{"compound": "Pd5Ag2Sb (palladium silver antimonide)", "space_group": "I4/mmm", "method": "HSE06 hybrid DFT", "remark": "doubtful: it includes the strain energy of another functional's geometry", "E_f [eV/atom]": -0.37}
{"compound": "intermetallic Nb2VMo", "space_group": "P4/mmm", "method": "MACE-MPA-0 (machine-learned potential)", "E_f [eV/atom]": -0.04}
{"compound": "Ca3Al3Si2TaO14", "space_group": "P321", "method": "HSE06 hybrid DFT", "E_f [eV/atom]": -3.19}
{"compound": "intermetallic Mg2Au2Ga", "space_group": "Immm", "method": "PET-MAD-S 1.6 (machine-learned potential)", "E_f [eV/atom]": -0.45}